| Crystal | Case | Functional | Remark | ΔE_seg (bulk Mo substitutional reference, negative = exothermic segregation) [eV] |
|---|---|---|---|---|
| solute Cl at a Σ = 3 (110) twist boundary in BCC Mo | substituting on the most open Mo site, one solute atom per 0.84 nm² | r²SCAN | this method missed its lab check | -0.22 |